{"compound": "hexagonal AgBa2LiP2(11-20) surface", "space_group": "P-6m2, no. 187", "system": "8.9 Å thick film", "method": "r²SCAN", "electron affinity χ [eV]": 2.11}
{"compound": "orthorhombic W3TaS8", "space_group": "Imm2, no. 44", "system": "neutral W-site vacancy (V_W) (site 2 of 2), vs. pure elements, 24 atoms/cell", "method": "r²SCAN", "remark": "doubtful: it includes the strain energy of another functional's geometry", "formation energy E_f [eV]": 5.23}
{"compound": "monoclinic Zn2SnMgO4(010) surface", "space_group": "Cm, no. 8", "system": "8.4 Å thick film", "method": "LDA", "remark": "doubtful: the cells may differ in a second way, such as a distortion that only some of them made, so their differences needn't come from the stated change", "calculated band-gap energy [eV]": 1.12}
{"compound": "trigonal TaSeTe", "space_group": "P3m1, no. 156", "method": "r²SCAN+D3(BJ)", "ΔE_f [eV/atom]": -0.63}